First-principles data

When AgBiSCl<sub>2</sub> (Cmcm, no. 63) is calculated with DFT-r2SCAN, the elastic constant (C44) is 20.2 GPa, the elastic constant (C55) is 14.3 GPa and the elastic constant (C66) is 16.3 GPa.
When Mn<sub>2</sub>Te<sub>3</sub> (manganese telluride) (P2<sub>1</sub>/m, no. 11) is calculated with DFT-r2SCAN, the elastic constant (C44) is 13.7 GPa, the elastic constant (C55) is 14.8 GPa, the elastic constant (C66) is 13.7 GPa, the elastic constant (C15) is 2.3 GPa, the elastic constant (C25) is 0.9 GPa and the elastic constant (C35) is 2.2 GPa.